[r2SCAN] LaAuZn4 (Cmcm): ΔEf = -0.35 eV/atom
[r2SCAN] hexagonal Ho-Zn-In compound HoZnIn (P6_3/mmc): ΔEf = -0.53 eV/atom